DFT results

* CuV2O6 (P-1): r2SCAN meta-GGA energy of the first peak relative to the first inflection point 0.4 eV